Calculated properties

According to DFT-r2SCAN, an O atom (bonded to 1 In and 3 Zn; 3.67 Å from the defect) at an O vacancy (charge +2; the missing O was bonded to 4 Zn; nearest metals Zn at 1.9 Å, Zn at 1.9 Å, Zn at 2.1 Å, Zn at 2.3 Å and Zn at 3.4 Å) in amorphous indium zinc oxide with an atomic In:Zn ratio of 1:5 (remark: such values missed their lab check; a learned potential made the glass; includes a lasting rearrangement of the glass) has an electric quadrupole coupling constant C_Q of the O-17 nucleus of -2.46 MHz and an asymmetry ηQ of the quadrupole coupling tensor of 0.85.

At the rev-vdW-DF2 level, Hf(C14H18)2(s) (molecular crystal, C2221, Z = 8 (primitive cell)) (remark: this method missed its lab check on differences between like compounds; this functional's sublimation energies depend on the pseudopotentials) shows a static sublimation energy without vibrational contributions of 148.8 kJ/mol, a latent heat of sublimation at 298 K, estimated by subtracting 2RT from the static energy of 143.9 kJ/mol, a ΔE (crystal → unrelaxed gas-phase molecules) of 157.5 kJ/mol and a ΔE_relax (isolated molecule, crystal geometry → optimized geometry) of -8.7 kJ/mol.

According to DFT-r2SCAN, Rh diffusing by the vacancy mechanism in hafnium nitride (Fm-3m) (substitutional on the N site, paired with V_N) (remark: this method missed its lab check) has an activation energy of diffusion at a fixed vacancy concentration of 3.25 eV.

According to one-shot HSE06 on r2SCAN+rVV10 orbitals and geometries, an m-Hf0.5Zr0.5O2 (001) slab in vacuum (P21/c, 6 cation layers) (Hf and Zr in alternate planes, 2×1 cell, bare, doped with 1 Zn for Hf and 1 O vacancy per 53 Å² cell, dopants in the outermost cation layer at the face with the lower vacuum level before doping) (remark: not checked against measurements; the k-mesh can miss a band edge) has an E_vac − E_VBM at the face with the higher vacuum level before doping of 8.46 eV, an ionisation energy at the face with the lower vacuum level before doping of 7.95 eV, an EA of the face with the higher vacuum level before doping of 3.24 eV, an EA on the side with the lower vacuum level before dopant incorporation of 2.73 eV and a calculated E_gap (counting any surface states) of 5.22 eV.